Crystal  Symmetry  System  Functional  Calculated lowest direct bandgap [eV]
Mg3SSeTe  P3m1, No. 156  -1% uniaxial strain along [11-20]  HSE06@PBE  2.104